| Formula | Symmetry | Case | Method | Modulus of rigidity (G) [GPa] | Young's modulus (Y) [GPa] | experimental value |
|---|---|---|---|---|---|---|
| monoclinic InNbO4 | - | - | DFT (PBE) | 59 | 158 | - |
| EuO6Ta2 | P4/mmm, no. 123 | - | r2SCAN meta-GGA | 96 | 252 | - |
| CaCoSi | P4/nmm | - | r2SCAN meta-GGA | 40 | 92 | - |
| EuO3Si | Pm-3m, no. 221 | - | DFT (PBE) | 123 | 299 | - |
| CaCd2S3 | P-3m1 | - | r²SCAN+rVV10 | 38 | 97 | - |
| Cr2La3N6 | I4/mmm, no. 139 | - | DFT (PBE) | 70 | 182 | - |
| Be8Si4Te3Zr9 | Cm, no. 8 | - | r2SCAN meta-GGA | 102 | 241 | - |
| Co2Hf3PdSn3 | P-62m, no. 189 | - | r2SCAN meta-GGA | 71 | 183 | - |
| K2NaSbF6 | Fm-3m | - | r2SCAN meta-GGA | 15.4 | 41 | - |
| Al2C3Ta3Ti2 | R-3m, no. 166 | - | r2SCAN meta-GGA | 148 | 354 | - |
| ReO3-type CaF6Zr | - | - | r2SCAN meta-GGA | 24 | 64 | - |
| Cu2IrRuZn4 | P4/mmm, no. 123 | - | r2SCAN meta-GGA | 45 | 125 | - |
| B1 CSi | - | NSP calculation | r2SCAN meta-GGA | 256 | 584 | CSi (6H, P63mc): Young's modulus = 442 GPa (ceramic, 298 K, hot-pressed CSi-N grade, minor sintering additives, about 0.6 wt% O); CSi (hexagonal (α), P63mc): shear modulus = 168.3 GPa (293 K) |
| F3O3RbTl2W | R3, no. 146 | - | r²SCAN+rVV10 | 10 | 28 | - |
| LiN4Sc2Ta | I4/mmm, no. 139 | NSP calculation | r2SCAN meta-GGA | 160 | 386 | - |
| Al5NiTb3 | P-62m, no. 189 | - | r2SCAN meta-GGA | 59 | 142 | - |
| AcB2Cl | Immm | - | r²SCAN+rVV10 | 48.6 | 123 | - |
| Al2Ge2Yb | P-3m1, no. 164 | - | r2SCAN meta-GGA | 44.5 | 110 | - |
| BeCa2Si2 | Cmcm, no. 63 | - | r2SCAN meta-GGA | 49 | 116 | - |
| ScCo2Ga | Fm-3m | - | r2SCAN meta-GGA | 105 | 259 | - |
| HgK2Se2 | Ibam, no. 72 | NSP calculation | r²SCAN+rVV10 | 8 | 20 | - |
| B3KO5 | P2_1/c, no. 14 | - | r²SCAN+rVV10 | 34.5 | 81.7 | - |
| Be2CaO3 | Cmc2_1, no. 36 | - | r2SCAN meta-GGA | 87.9 | 222 | - |
| Au4CaGdMg2 | P4/mmm, no. 123 | - | r2SCAN meta-GGA | 9 | 27 | - |
| CoCrO4 | Cmcm, no. 63 | - | r²SCAN+U | 47 | 117 | - |
| CrF6Rb2V | I4/mmm, no. 139 | - | r²SCAN+U | 34 | 86 | - |
| Sb3O4Cl | P2/c | - | r²SCAN+rVV10 | 20 | 52 | - |
| B5OTi4 | Cmcm, no. 63 | - | r2SCAN meta-GGA | 209 | 489 | - |
| AsCrO3 | P-31c, no. 163 | - | r²SCAN+rVV10 | 32 | 78 | - |
| Cr5Ge3 | I4/mcm, no. 140 | - | r2SCAN meta-GGA | 53 | 131 | - |
| lanthanum orthoferrite (FeLaO3) | - | - | r2SCAN meta-GGA | 81 | 211 | Young's modulus = 213 GPa (ceramic) |
| KO2Tl | R-3m, no. 166 | - | r2SCAN meta-GGA | 33 | 87 | - |